Computed values

Within PW91, the (10-10) surface of MgScPtSi in P63mc (3.7 Å film) (remark: doubtful: it includes the strain energy of another functional's geometry) is found to have a surface energy of 1.49 J/m2. Within r²SCAN+rVV10, the (11-20) facet of HCdOCl in No. 186 (slab thickness = 5.5 Å) (remark: doubtful: it includes the strain energy of another functional's geometry) is found to have a surface energy of 0.64 J/m2. The (11-20) facet of wurtzite zinc sulphide (slab thickness = 5.7 Å) was studied in DFT-LDA (remark: doubtful: it includes the strain energy of another functional's geometry), where its surface energy equals 0.64 J/m2. Within PET-OMAD-S (machine-learned potential), the (11-20) facet of WC-type tungsten mononitride (slab thickness = 8.5 Å) is found to have a surface energy of 1.88 J/m2. The (11-20) facet of Ga2NAs in No. 160 (slab thickness = 3.6 Å) was studied in GGA-PBEsol, where its surface energy equals 0.29 J/m2. The (10-10) facet of ScAlN2 in No. 166 (slab thickness = 4.4 Å) was studied in PET-MAD-S 1.6 (machine-learned potential), where its surface energy equals 2.99 J/m2. The (100) facet of NbWSi4 in No. 12 (slab thickness = 8.0 Å) was studied in GGA-PBEsol, where its surface energy equals 2.33 J/m2. The (11-20) facet of TiSi3C4 in No. 156 (slab thickness = 6.3 Å) was studied in PET-OMAD-S+D3(BJ) (machine-learned potential), where its surface energy equals 2.80 J/m2. The (11-20) facet of BaSrPI in No. 160 (slab thickness = 9.2 Å) was studied in MACE-MPA-0 (machine-learned potential), where its surface energy equals 0.54 J/m2. Within GGA-PBE, the (100) facet of IrNiGe2 in No. 31 (slab thickness = 5.4 Å) is found to have a surface energy of 1.52 J/m2. Within GGA-PBEsol, the (11-20) surface of GaAlAs2 in P3m1 (10.1 Å film) (remark: doubtful: it includes the strain energy of another functional's geometry) is found to have a surface energy of 0.69 J/m2. Within MACE-MPA-0 (machine-learned potential), the (001) facet of β-cobalt (slab thickness = 8.7 Å) is found to have a surface energy of 2.63 J/m2. In the lab, Co (Fm-3m) shows a mean surface energy of 2.282 J/m² (high temperature, near melting point). The (010) facet of Na2CuO2 in No. 71 (slab thickness = 4.5 Å) was studied in PET-OMat-S (machine-learned potential), where its surface energy equals 0.51 J/m2. Within WC, the (010) facet of yttrium scandate in No. 11 (slab thickness = 7.5 Å) (remark: doubtful: it includes the strain energy of another functional's geometry) is found to have a surface energy of 1.19 J/m2. The (11-20) facet of BaPtZnGa in No. 160 (slab thickness = 8.8 Å) was studied in DFT-LDA (remark: doubtful: it includes the strain energy of another functional's geometry), where its surface energy equals 1.14 J/m2. Within r2SCAN meta-GGA, the (10-11) facet of rhombohedral GST124 (slab thickness = 11.2 Å) (remark: doubtful: it includes the strain energy of another functional's geometry) is found to have a surface energy of 0.21 J/m2.